formula; symmetry; method; calculated band gap [eV]
MoSn2S5Se; P3m1; r2SCAN+SOC; 0.0
MgZnHg4S2Se4; Cm; DFT (r2SCAN); 0.5